| crystal | system | method | remark | result |
|---|---|---|---|---|
| non-crystalline SiO2 with 4.1 F atoms per square nanometre | etch step (*O)3SiF + Cl2(g) → (*O)2SiClF + *OCl (Cl2 breaking the Si-O back bond), initial bond lengths at one Si site: Si–F 1.56 Å, Si–O 1.61, 1.62, 1.63 Å, cell area 1.45 nm² | RPBE//r²SCAN+rVV10 | not checked against measurements; one patch of a glass that a learned potential made; one site of one small amorphous model; the surface is metastable, as it has a lower form | adsorption energy before reaction (negative if bound) 0.38 eV; reaction energy (from the separated reactants to the product) 0.37 eV; reaction energy (from the separated reactants to the product, at the best site found) 0.31 eV |
| otherwise H-covered Si(001)-2×1 | reaction GeH3Cl(g) → GeH3* + Cl* (dissociative adsorption) at neighbouring atoms of two dimers in one row (bare Si and bare Si), 2.36 nm² cell | r²SCAN+rVV10 | not checked against measurements | adsorption energy before reaction (negative if bound) -0.43 eV; reaction energy (from the separated reactants to the product) -2.94 eV |